Computed values

We ran LAK with a full core hole on r²SCAN geometries on an O atom (neighbours Ga at 1.84 Å (which has 5 O), Zn at 1.92 Å (4 O), In at 2.10 Å (5 O)) in a-InGaZnO<sub>4</sub> cooled at a rate of 270 × 10¹² K/s (melt-quench model no. 3, without defects, 1 eV smearing, energy calibration from the experimental ZnO peak position) (remark: such values missed their lab check; a learned potential made the glass) and found that its onset of the O K-edge absorption (where the cross-section reaches 0.25 Mb) is 531.45 eV, its centroid of the O K-edge absorption (over 528 to 548 eV) is 538.60 eV, its peak energy of the O K-edge absorption (1st of 3 peaks) is 535.5 eV, its peak energy of the O K-edge absorption (2nd of 3 peaks) is 540.2 eV and its peak energy of the O K-edge absorption (3rd of 3 peaks) is 545.3 eV.